Calculated properties

HSE06 predicts that an added F atom (bonded to 2 Hf at 2.08 to 2.10 Å with an angle of 153°; 0.9 Å into the monoclinic HfO2 from the interface) at an O vacancy with added 2 F (charge 0; 0.1 Å into the amorphous SiO2 from the interface) in a stack of layer of (001)-oriented m-HfO$_2$ with an amorphous SiO$_2$ underlayer (remark: one small model of the interface; atoms move off their sites) has an intrinsic-atomic-orbital (IAO) charge of F (ground state) of -0.48 e.
HSE06 gives an added F atom (bonded to 1 Si at 1.69 Å and 1 Ga at 2.06 Å with an angle of 120°; 1.0 Å into the amorphous SiO2 from the interface at the Ga face (0001) of GaN) at an O vacancy with added 2 F (charge 0; 0.9 Å into the amorphous SiO2 from the interface at the Ga face (0001) of GaN) in a stack of SiO2 on the polar faces of GaN (remark: one small model of the interface) an intrinsic-atomic-orbital (IAO) charge of F (ground state) of -0.46 e.
HSE06 gives an added F atom (bonded to 1 Al at 1.74 Å and 1 Ga at 1.93 Å with an angle of 112°; 1.0 Å into the amorphous Al2O3 from the interface) at an O vacancy with added 2 F (charge 0; 2.4 Å into the amorphous Al2O3 from the interface) in a stack of amorphous Al2O3 on amorphous InGaZnO4 (remark: one small model of the interface) an intrinsic-atomic-orbital (IAO) charge of F (ground state) of -0.47 e.